When substitutional Nb on the W site in amorphous Ni55W45 (avg. over sites) is calculated with r2SCAN (remark: this method missed its lab check; a learned potential made the glass; only 1 site gave a value; sites were chosen for an easy hop of the host's atom), the activation energy of the vacancy hop relative to W's own (barrier difference less binding) is -0.44 eV.